| Formula | Space group | System | Theory | Remark | Result |
|---|---|---|---|---|---|
| bixbyite In₂O₃ | Ia3̄ | O self-interstitial (Oᵢ), lowest-energy structure taken separately for each charge | DFT (r2SCAN) | the supercell may bias an open shell's anisotropy; not checked against measurements | lower bound over defect orientations of the formation energy change per unit tensile biaxial strain in the (001) plane, charge +1, Fermi level at VBM -128 meV/%; biaxial strain coefficient of the defect formation energy ((001) plane, tensile positive), highest value over all orientations, charge state +1, Fermi energy at the valence-band edge -55 meV/%; lowest slope of formation energy vs. tensile strain among defect orientations, uniaxial stress along [110], charge +1, Fermi level at the valence band maximum -71 meV/%; formation energy change per unit tensile strain under [110] uniaxial stress, highest value over orientations, q = +1, EF at the valence band maximum -8 meV/% |
| monoclinic HfO2 | P21/c | interstitial Co, in its lowest form at each charge | DFT (r2SCAN) | the supercell may bias an open shell's anisotropy; not checked against measurements | ∂E^f/∂ε_biax, (001) plane, tensile ε > 0, q = +3, EF = VBM -106 meV/%; formation energy strain slope, uniaxial tension ∥ [100], q = +3, EF − E_VBM = 0 4 meV/% |